Computed values

| crystal | symmetry | method | remark | result |
|---|---|---|---|---|
| NbZn$_3$Pt$_4$ | I4/mmm | r2SCAN | - | formation enthalpy -0.50 eV/atom |
| Ba$_2$AsP$_7$ | P1 | PBEsol | - | formation enthalpy -0.43 eV/atom |
| K3AuSeS | R3c | PET-OMAD-S (machine-learned potential) | - | average volume per atom 32.4 A^3/atom |
| Ta$_3$Ge$_5$As | C2 | HSE06 | - | theoretical bandgap 0.00 eV |
| Y$_2$Se$_3$ | C2/c | PET-MAD-S 1.6 (machine-learned potential) | - | bulk modulus B$_0$ 44 GPa |
| Re3N | P-6m2 | rVV10 | doubtful: it includes the strain energy of another functional's geometry | formation enthalpy 0.00 eV/atom |
| LiZrPdAl | F-43m | vdW-DF-cx | - | C$_{44}$ 98.82 GPa; polycrystalline Poisson's ratio ν (Hill average) 0.255; longitudinal wave velocity of the polycrystalline aggregate 5.982 km/s; transverse wave speed c$_T$ in a polycrystalline solid 3.429 km/s; Debye temperature derived from elastic moduli 450.9 K |
| Tl2TeSeO6F2 | Pm | r²SCAN+D3(BJ) | doubtful: the cell and its end members may not have kept one structure | ΔH$_{mix}$ relative to TlSeO$_3$F (P21/m) and TlTeO$_3$F (P21/m) -0.704 meV atom⁻¹ |